Ag3AuMg4Sb4 (space group I-4c2, no. 120)
functional: HSE06 hybrid DFT
theoretical E_gap: 0.18 eV

NbO4V (space group P21212, no. 18)
functional: r2SCANh
theoretical E_gap: 1.25 eV

BrInSe (space group P21/c, no. 14)
functional: HSE06+D3
theoretical E_gap: 2.69 eV

NdSe2Tl (space group R-3m, no. 166)
functional: r2SCAN+rVV10
remark: 4f levels left out
theoretical E_gap: 1.37 eV

N2O4Ta2Ti (space group P42/mnm, no. 136)
functional: HSE06 hybrid DFT
theoretical E_gap: 2.89 eV

TiNb3Te3I5 (space group R3m)
functional: r2SCAN+rVV10
theoretical E_gap: 0.53 eV

SrMg3GeN4 (space group P42/m)
functional: HSE06 hybrid DFT
theoretical E_gap: 3.27 eV

Cs2ORb (space group P-3m1, no. 164)
functional: r2SCAN+rVV10
theoretical E_gap: 0.00 eV

B2Co5Hf2Mn (space group P4/mbm, no. 127)
functional: r2SCAN meta-GGA
theoretical E_gap: 0.00 eV

BaCu14O8 (space group P3121, no. 152)
functional: r2SCAN+U
theoretical E_gap: 1.22 eV

GeS3Si (space group P21/c, no. 14)
functional: HSE06 hybrid DFT
theoretical E_gap: 2.89 eV

Al2N4W (space group I-42d, no. 122)
functional: HSE06 hybrid DFT
theoretical E_gap: 3.37 eV